DFT results

one adsorbed Al atom on the bare (110) surface of NiAl / r2SCAN+rVV10 / shortest distance to an Ni atom at the most stable adsorption site: 2.34 angstrom / height h at the preferred adsorption site, above the top atom of the clean surface: 1.74 angstrom / net atomic charge from Bader analysis at the most stable site: 0.82 e / magnitude of the Hirshfeld atomic spin population N↑ − N↓ of the adatom at the minimum-energy site: 0.28 μB